Computed values

| compound | symmetry | system | theory | remark | result |
|---|---|---|---|---|---|
| hexagonal ZnZr6Sb2 | P-62m | (10-10) slab, slab thickness = 19.8 Å | r2SCAN+SOC | doubtful: it includes the strain energy of another functional's geometry | surface energy 1.68 J/m2 |
| rhombohedral Ag4GeSb3Te8 | R-3m | - | HISS | - | density of states within about 0.4 eV of the Fermi level 0.209 states/eV per atom |
| TiNb2WC2 | Pm | neutral Ti interstitial, 24-atom cell | r2SCAN | - | largest shift of a host atom 0.324 Å |
| AlZr3C2 MAX phase | - | titanium atom occupying an aluminum lattice site, 1/6 substitution | r2SCAN+SOC | - | density of states within about 0.4 eV of the Fermi level 0.367 states/eV per atom |
| AuCoO2 | P63/mmc | Mn substituting for Co, 1 in 8 | r2SCAN | - | net spin moment of the cell 4 μB; largest spin moment on one atom 3.425 μB |
| rhombohedral Ca3LiSbO6 | R-3c | tin atom occupying an antimony lattice site, 1/4 substitution | r2SCAN | doubtful | substitution energy 2.21 eV |
| trigonal Au2NiSc3 | P-3m1 | (10-10) slab, slab thickness = 12.1 Å | HSE06 | - | work function 3.34 eV |
| Cd3Hg2STe4 | R3m | (11-20) surface, 6.8 Å film | r2SCAN | - | calculated band gap 1.52 eV |
| orthorhombic AgAu3Cs4 | Pmm2 | neutral vacancy on the cesium sublattice (next to 7 Au), 32-site supercell | AM05 | doubtful | net spin moment of the cell 0.250 μB; largest spin moment on one atom 0.042 μB |
| monoclinic AuNa5Cl4 | C2/m | - | SOGGA | - | calculated band gap 2.74 eV |
| hexagonal SnRh2Y | P63/mmc | neutral vacancy on the yttrium sublattice, 32-site supercell | HISS | - | density of states within about 0.4 eV of the Fermi level 0.463 states/eV per atom |
| NiTiBaAs2 | - | (100) thin film, thickness ≈ 12 Å, Hf substituted for the outermost Ti | PBEsol | - | net magnetic moment 0.05 μB/atom |